First-principles data

## Ni3Sn-type lanthanum trialuminide, geometry optimized at the r²SCAN level
r2SCAN+SOC results
v_F (Fermi-surface average): 5.99 ×10⁵ m/s

## orthorhombic intermetallic SrPdCd2 (space group Cmcm), r²SCAN geometry, a < c < b setting
r2SCAN+SOC results
v_F (Fermi-surface average): 6.62 ×10⁵ m/s

## tetragonal intermetallic Au3Cd5 (space group I4/mcm), geometry optimized at the r²SCAN level
LAK results
v_F (Fermi-surface average): 12.5 ×10⁵ m/s

## tetragonal intermetallic CaNi4Sn2 (space group I4/mcm), geometry optimized at the r²SCAN level
LAK results
v_F (Fermi-surface average): 3.86 ×10⁵ m/s

## hexagonal intermetallic YZn5 (space group P6/mmm), geometry optimized at the r²SCAN level
HSE results
v_F (Fermi-surface average): 9.19 ×10⁵ m/s

## orthorhombic intermetallic Ba2Bi3 (space group Immm), crystal structure from r²SCAN, cell edges a, b, c in order of increasing length
HSE results
remark: without dispersion, so weakly bound layers or chains may lie too far apart
v_F (Fermi-surface average): 8.28 ×10⁵ m/s

## Mg2Pb (space group Pnma), r2SCAN structure, axes b < a < c
GGA-PBEsol results
v_F (Fermi-surface average): 7.44 ×10⁵ m/s

## rhombohedral intermetallic Ca3Au4 (space group R-3), geometry optimized at the r²SCAN level
HSE results
v_F (Fermi-surface average): 6.71 ×10⁵ m/s

## ScZn2 (space group P63/mmc), r2SCAN structure
r²SCAN results
v_F (Fermi-surface average): 3.17 ×10⁵ m/s

## orthorhombic Hf2CuGe4 (hafnium copper germanide) (space group Cmcm), crystal structure from r2SCAN, cell edges c, a, b in order of increasing length
r2SCAN+SOC results
v_F (Fermi-surface average): 6.04 ×10⁵ m/s

## orthorhombic YPd2Ge (yttrium palladium germanide) (space group Pnma), r2SCAN-relaxed structure, c < b < a
LAK results
v_F (Fermi-surface average): 3.62 ×10⁵ m/s

## SrMg2Pd (space group Cmcm), r2SCAN structure, axes a < c < b
GGA-PBEsol results
v_F (Fermi-surface average): 6.21 ×10⁵ m/s